At the r²SCAN level, the (001) surface of tetragonal MgZrN2 (magnesium zirconium nitride) (space group I41/amd) shows an ionization potential (IP) of 4.06 eV.